C2 Ga1 Sn1 V4 (P6̄m2)
functional: r2SCAN+SOC
heat of formation: -0.49 eV per atom

Ag1 Cd2 In1 O4 (I4̄2m)
functional: SCAN+rVV10
heat of formation: -1.11 eV per atom

Al2 O6 Sn1 Zn1 (R3)
functional: RPA@r2SCAN
heat of formation: -2.57 eV per atom

As1 Au1 C1 O1 (P2₁/m)
functional: r2SCAN+D3(BJ)
heat of formation: -0.05 eV per atom

Hf2 Pt1 Se8 Sn1 (P3m1)
functional: r2SCAN meta-GGA
remark: doubtful: it includes the strain energy of another functional's geometry
heat of formation: -1.00 eV per atom

Al2 Co1 Ni5 (I4/mmm)
functional: PET-OMat-S (machine-learned potential)
heat of formation: -0.38 eV per atom

Cu1 Ge1 P1 Te1 (R3m)
functional: HSE06 hybrid DFT
heat of formation: -0.04 eV per atom

Si3 Sr1 Zn4 (P4/mmm)
functional: PET-OMat-S (machine-learned potential)
heat of formation: -0.17 eV per atom

Sc3 Te1 (Cmcm)
functional: PET-OMAD-S (machine-learned potential)
heat of formation: -0.68 eV per atom

Ba1 O3 Pd1 (Pm3̄m)
functional: r2SCAN meta-GGA
heat of formation: -1.53 eV per atom

As1 Sr4 (Pm3̄m)
functional: SevenNet-0 (machine-learned potential)
heat of formation: -0.58 eV per atom

Au1 Ca1 Mg1 Si2 (I4̄m2)
functional: TPSS
heat of formation: -0.46 eV per atom